crystal  system  functional  remark  Eth (thermochemical, 0 K) [eV]
the gas-phase dissociative electron attachment e⁻ + Rh(hfac)(cod) → Rh(cod) + hfac⁻  cod: 1,5-cyclooctadiene, hfac: hexafluoroacetylacetonato  PBE0-D3(BJ)//ωB97X-D3(BJ)  not checked against measurements  0.67
gas-phase dissociative ionization e⁻ + SnMe3(GeH3) → SnMe3 + GeH3⁺ + 2 e⁻  -  ωB97M-V//ωB97X-D3(BJ)  not checked against measurements  10.66